Computed values

When 4H-SiC (P63mc) with V on 1.56% of the Si sites (7.6×10²⁰ cm⁻³) (periodic array of neutral dopants, site beside 4 C (quasi-cubic), at the undoped r2SCAN lattice, site symmetry m, no spin-orbit coupling) is calculated with HSE06 on r2SCAN geometries (remark: not checked against measurements; another form is close in energy, and other methods may prefer it), the V d-band center (minority spin, in the conduction band) relative to the valence band maximum is 3.76 eV, the bottom of the minority-spin vanadium d level in the conduction band above the valence band edge is 3.21 eV, the E_top(V d, minority spin, in CB) − E_VBM is 4.45 eV, the occupancy of the minority-spin V d resonance in the conduction band is 0.0 % and the on-site V contribution to the minority-channel V d state in the conduction band is 51 %.